Simulation summary

Q: What does r2SCAN give for intermetallic ScZr2Co2 in P4/mbm, tetragonal?
A: The abs. cross section per particle volume (small sphere in water, 400–700 nm) is 13 μm²/μm³ and the abs. cross section per particle volume (small sphere in water, 700–1350 nm) is 4.0 μm²/μm³.